gaseous CuCp(NMe3), name: (cyclopentadienyl)(trimethylamine)copper by ωB97X-D3(BJ) -> shortest Cu–C bond length (central atom to ligand) 2.216 Å, largest Cu–C separation between centre and ligand 2.239 Å, d(Cu–N) 1.989 Å, Cp–Cu–N bond angle 178 °
gaseous CuCp(OH)⁻, singlet, rearranged, anion of: (cyclopentadienyl)(hydroxo)copper by ωB97X-D3(BJ) -> minimum Cu-C distance 2.135 Å, d(Cu–O) 1.855 Å